DFT results

(311) copper thiochromite surface in Fd3̄m | DFT (r2SCAN) | surface energy γ 0.85 J/m2
Al₂Pd₁₃ in P1̄ | DFT (r2SCAN) | lowest antisite pair formation energy -0.04 eV
(112̄) bismuth antimonate surface in P2₁/c | r2SCAN+rVV10 | surface energy γ 0.89 J/m2
GaHf₃C₂ in P6₃/mmc | DFT (r2SCAN) | mass density 11.61 g/cm³ | energy relative to the most stable decomposition products -8 meV per atom | cohesion energy 7.15 eV/atom | density of states at the Fermi level 0.20 per eV per atom
ZnCd₂Hg₂Te₅ in I4̄m2, start: HSE06 | G0W0 from HSE06 with spin-orbit coupling | theoretical band gap Eg 0.88 eV
(201) potassium trimolybdate surface in C2/c | DFT (r2SCAN) | surface energy γ 0.32 J/m2
(101̄) sodium yttrium sulfate surface in C2/m | band alignment in G0W0 (on r2SCAN's bands) (remark: about 1.5 eV less on a face of like energy) | E_vac − E_VBM (G0W0, lowest-energy surface) 10.07 eV | electron affinity from one-shot GW 1.04 eV
(100) Ag₆SiO₈S surface in I4₁/amd | DFT (r2SCAN) | surface energy γ 0.54 J/m2
(010) In₂Ca₅Sb₆ surface in Pbam, against: water | band alignment (HSE06, as a correction to r2SCAN+rVV10) | CBM energy above the H⁺/H₂ level at pH 7 (HSE06) 1.45 eV | depth of the valence band edge below the water oxidation level at pH 7 with the HSE06 hybrid functional -2.11 eV | HSE06 minimum band-edge margin for overall water splitting at neutral pH -2.11 eV
Ga₅Co₆Fe in P3̄m1 | DFT (r2SCAN) | heat of formation -0.20 eV/atom
Hg7Cd24SnSe32 in P-43m | r2SCAN+rVV10 | heat of formation -0.59 eV/atom
Nb₇TaLi₂₄O₃₂ in R3m | hybrid DFT (HSE06) | theoretical band gap Eg 5.67 eV
Ca₇Sb₃O₂ in I4/mmm | r2SCAN+rVV10 | net magnetization 0.00 μ_B/atom
In₂TeS₂ in Cc | derived from HSE06, and from the study of self-trapping (r2SCAN+rVV10, with the carrier's self-interaction removed), with any spin-orbit correction | theoretical Eg (incl. any SOC shift) − STH level depth 0.96 eV
(213̄1) C40 titanium disilicide surface | DFT-PBEsol | surface energy γ 2.06 J/m2
(010) SnScNaO₄ surface in Pmc2₁ | HSE06, as a correction to r2SCAN+rVV10 | ionization potential from the HSE06 hybrid functional 7.89 eV | depth of the HSE06 conduction band minimum below the vacuum level 3.34 eV